According to the RPA on a second structure type (on r²SCAN's orbitals), zincblende LiBr (type: rock salt) has a relative energy of the rock-salt form by the RPA of -4 meV per atom.